## first transition state in the aqueous oxidation of the Si-Si bond of SiH(OH)-Si on an edge of a ten-atom cage cut from silicon and capped with H, as on a (100) face (a cluster model of silicon) by H2O2 with HF, 3 further explicit waters, etchant at 1 mol/L, its parts already together, multistep oxidation; at this point: Si-O forms and 5 H transfers
ωB97M-V/SMD//B3LYP-D4 results
Si-Si Wiberg bond order (bond to the leaving group): 0.96
intrinsic atomic orbital charge on the central Si: 0.68 e
intrinsic atomic orbital charge on the leaving Si: 0.03 e
Si-O Wiberg bond order (forming bond): 0.29

## second intermediate (Int2) in aqueous OH⁻ cleavage of the Si-Si bond in the SiH₂(SiH₃)-SiH₃ silicon cluster model, 1 further explicit water, etchant at 1 mol/L, associative path; at this point: with the bond broken and a new group on the center
ωB97M-V/SMD//B3LYP-D4 results
Si-Si Wiberg bond order (bond to the leaving group): 0.03
intrinsic atomic orbital charge on the central Si: 0.84 e
intrinsic atomic orbital charge on the leaving Si: -0.25 e
Si-O Wiberg bond order (new bond): 0.76

## first intermediate in the aqueous cleavage of the Si-Si bond of Si(OH)3-SiF3 (a cluster model of silicon) by water, 3 further explicit waters, in pure water, associative path; at this point: adduct
ωB97M-V/SMD//B3LYP-D4 results
Si-Si Wiberg bond order (bond to the leaving group): 0.75
intrinsic atomic orbital charge on the central Si: 1.52 e
intrinsic atomic orbital charge on the leaving Si: 1.51 e

## the first intermediate in the aqueous cleavage of the Si-Si bond of SiH2F-SiH3 (a cluster model of silicon) by water (helped by NH3), 3 further explicit waters, etchant at 1 mol/L, associative path; at this point: adduct
ωB97M-V/SMD//B3LYP-D4 results
Si-Si Wiberg bond order (bond to the leaving group): 0.94
intrinsic atomic orbital charge on the central Si: 0.92 e
intrinsic atomic orbital charge on the leaving Si: 0.28 e
Si-O Wiberg bond order (new bond): 0.51

## TS1 of aqueous Si-Si oxidation by H₂O₂ in the Si cluster model SiH₂(SiH₃)-SiH₃, 4 further explicit waters, etchant at 1 mol/L, multistep oxidation; at this point: Si-O forms and 2 H transfers
ωB97M-V/SMD//B3LYP-D4 results
Si-Si Wiberg bond order (bond to the leaving group): 0.95
intrinsic atomic orbital charge on the central Si: 0.17 e
intrinsic atomic orbital charge on the leaving Si: 0.49 e

## transition state in the aqueous oxidation of the Si-Si bond of SiH(SiH3)(OH)-SiH3 (a cluster model of silicon) by ClO⁻, 3 further explicit waters, etchant at 1 mol/L, one-step oxidation; at this point: 2 Si-O bonds form, Si-Si breaks and O-Cl breaks
ωB97M-V/SMD//B3LYP-D4 results
Si-Si Wiberg bond order (bond to the leaving group): 0.93
intrinsic atomic orbital charge on the central Si: 0.75 e
intrinsic atomic orbital charge on the leaving Si: 0.31 e
Si-O Wiberg bond order (forming bond): 0.18

## intermediate in the aqueous oxidation of the Si-Si bond of SiH(SiH3)(OH)-SiH3 (a cluster model of silicon) by H2O2 with NH3, 3 further explicit waters, etchant at 1 mol/L, its parts already together, multistep oxidation; at this point: adduct
ωB97M-V/SMD//B3LYP-D4 results
Si-Si Wiberg bond order (bond to the leaving group): 0.91
intrinsic atomic orbital charge on the central Si: 0.71 e
intrinsic atomic orbital charge on the leaving Si: 0.32 e

## intermediate in the aqueous oxidation of the Si-Si bond of Si(OH)F-Si on an edge of a ten-atom cage cut from silicon and capped with H, as on a (100) face (a cluster model of silicon) by ClO⁻, 3 further explicit waters, etchant at 1 mol/L, multistep oxidation; at this point: adduct
ωB97M-V/SMD//B3LYP-D4 results
Si-Si Wiberg bond order (bond to the leaving group): 0.83
intrinsic atomic orbital charge on the central Si: 1.17 e
intrinsic atomic orbital charge on the leaving Si: -0.03 e